At the PBEsol level, Y2HfGa5 (I4mm) shows a lowest optical phonon at the zone centre (negative if imaginary) of 63.72 cm⁻¹, a resistivity from phonons at 300 K (in the basal plane) of 42.86 μΩ cm, a resistivity from phonons at 300 K (along c) of 58.30 μΩ cm, an electron-phonon coupling constant λ of 0.444 and an electrons' mean free path at 300 K of 4.481 nm. According to r2SCAN, LaCu2Al3 (P6/mmm) has a density of 5.452 g/cm³, a mean distance to the nearest neighbour of 2.680 Å, a lattice constant a of 5.450 Å, a lattice constant c of 4.107 Å and a mean distance from the Cu site to its 6 nearest neighbours of 2.587 Å.